DFT results

crystal	space group	case	observed	theory	remark	result
rock-salt Al0.75Sc0.25N with 18.8% Zr substitution and 6.25% compensating cation vacancies (both per cation site)	-	zero stress, one Al24Sc12Zr9N48 special quasirandom structure (SQS)	-	DFT-LDA	not checked against measurements	lattice constant a 4.267 Å
wurtzite-type GaN with magnesium substituted on 8.33% and tin on 8.33% of the cation sites	-	zero stress, one Ga40Mg4Sn4N48 special quasirandom structure (SQS)	-	r2SCAN+rVV10	not checked against measurements	lattice constant a 3.218 Å; lattice constant c 5.221 Å
layered hexagonal AlN alloyed with Sc (16.7% of the cation sublattice), flat layers imposed	-	pinned to the wurtzite polymorph's (0001) surface mesh, biaxial in-plane strain of +3%, cation disorder from a single Al40Sc8N48 SQS	-	r2SCAN meta-GGA	not checked against measurements	lattice constant a 3.279 Å; lattice constant c 4.320 Å
MoSi2	I4/mmm	C11b structure, under a constant hydrostatic tension of 2 GPa	MoSi2 (CaC2 type, I4/mmm) at ambient pressure: a = 3.203, c = 7.89 Å	r2SCAN meta-GGA	-	lattice constant a 3.213 Å; lattice constant c 7.838 Å
rutile TiO2	-	monoclinic Cm structure, (111) film constrained to the IrO2 lattice, directions refer to the ideal rutile cell, taking a ≤ b	-	DFT-LDA	not checked against measurements; its symmetry isn't settled	lattice constant a 4.514 Å; lattice constant b 4.514 Å; lattice constant c 2.956 Å; volume per formula unit 30.10 Å³; largest deviation of a cell angle from 90° 1.9 degrees
sphalerite-structure GaN:B (25 at.% of cations)	-	zero stress, one Ga36B12N48 special quasirandom structure (SQS)	-	DFT (PBEsol)	not checked against measurements	lattice constant a 4.281 Å
wurtzite AlN with Mg on 4.17% of the cation sites and O on 4.17% of the anion sites	-	stress-free, one quasi-random Al46Mg2N46O2 cell	-	r2SCAN+rVV10	not checked against measurements	lattice constant a 3.112 Å; lattice constant c 4.976 Å
polar o-Hf0.75Zr0.25O2 with 3.12% of the cations replaced by Ba and 1.56% of the O sites left vacant as compensation	-	zero stress, one Hf23Zr8BaO63 special quasirandom structure (SQS)	-	r2SCAN meta-GGA	not checked against measurements	lattice constant a 5.279 Å; lattice constant b 5.043 Å; lattice constant c 5.097 Å
P-doped wurtzite AlN (8.33% anion substitution)	-	Al48P4N44 cell at its equilibrium lattice parameters	-	r2SCAN+rVV10	not checked against measurements	lattice constant a 3.167 Å; lattice constant c 5.066 Å
perovskite SrZrO3	-	(110) film at -2% biaxial strain, space group Pnma, pseudocubic axes a ≤ b	-	r2SCAN+rVV10	not checked against measurements	lattice constant a 4.097 Å; lattice constant b 4.097 Å; lattice constant c 4.018 Å; volume per formula unit 67.39 Å³; mean bond angle at the anions that join octahedra 154.5 degrees; largest deviation of a cell angle from 90° 2.2 degrees
CaCu4In	No. 216	-	-	r2SCAN meta-GGA	-	lattice constant a 7.1863 Å
sphalerite-type AlN with Ca and Ti occupying 16.7% and 16.7% of the cation sublattice, respectively	-	zero stress, one Al32Ca8Ti8N48 special quasirandom structure (SQS)	-	r2SCAN meta-GGA	not checked against measurements	lattice constant a 4.548 Å